Formula; Case; Functional; Remark; Transition level above valence band of amorphous InGaZnO4 (+2/+1) [eV]
O-vacancy defect with NH added, near the a-SiO₂/a-InGaZnO₄ heterointerface; at a depth of 1.6 Å in amorphous SiO₂ from interface 1; DFT-HSE06; "one site in one model; a metastable level; the passivant doesn't stay bonded at the defect; this method missed its lab check"; 0.49